At the rVV10 level, substitutional vanadium on the Mo site in orthorhombic TaWMo₂Se₈ in #44 (1 of 4 replaced) shows a substitution energy E_sub of 0.1 eV.

According to PET-MAD-S 1.6+D3(BJ) (machine-learned potential), substitutional Y on the Ti site (10-fold site) in rhombohedral Ti₂PtNiSi₂ in #160 (1 of 8 replaced) has a substitution energy E_sub of 0.7 eV.

At the SevenNet-l3i5 (machine-learned potential) level, substitutional Fe on the Al site (next to 8 Al, 1 Cu, 2 Ti and 1 W) in orthorhombic Ti₂WCuAl₈ in #38 (1 of 24 replaced) shows a substitution energy E_sub of 0.0 eV.

According to PET-MAD-S 1.6 (machine-learned potential), substitutional Cl on the I site in cubic Fr₂YInI₆ in #225 (1 of 24 replaced) has a substitution energy E_sub of -1.0 eV.

According to PET-MAD-S 1.6 (machine-learned potential), substitutional In on the Si site in tetragonal Co₂ZrSi₂ in #139 (1 of 10 replaced) has a substitution energy E_sub of 3.1 eV.

At the PBEsol level, substitutional Mn on the W site in tetragonal NbWMo₆ in #123 (1 of 4 replaced) shows a substitution energy E_sub of 0.7 eV.

At the PET-OMat-S+D3(BJ) (machine-learned potential) level, substitutional Cl on the Se site (site 1 of 2) in ε-InSe in #187 (1 of 16 replaced) shows a substitution energy E_sub of -0.3 eV.

According to rev-vdW-DF2, Pd at a substitutional site in 2H-Ag (1 of 36 replaced) (remark: doubtful: it includes the strain energy of another functional's geometry) has a substitution energy E_sub of -0.1 eV.

According to BEEF-vdW, substitutional Sc on the Y site in tetragonal YIr₂GaSi in #129 (1 of 8 replaced) (remark: doubtful: it includes the strain energy of another functional's geometry) has a substitution energy E_sub of 0.4 eV.

According to MACE-MPA-0 (machine-learned potential), substitutional Bi on the Te site (site 4 of 4) in monoclinic Ge₈SSe₃Te₄ in #6 (1 of 8 replaced) (remark: doubtful: it includes the strain energy of another functional's geometry) has a substitution energy E_sub of 1.0 eV.

According to r2SCAN+rVV10, Al substituting for Pt in BaPtZnIn in R3m (1 in 8) (remark: doubtful: it includes the strain energy of another functional's geometry) has a substitution energy E_sub of 1.4 eV.

According to PBEsol, substitutional Hf on the Pt site in tetragonal Pt₂Si in #139 (1 of 16 replaced) (remark: doubtful) has a substitution energy E_sub of 1.0 eV.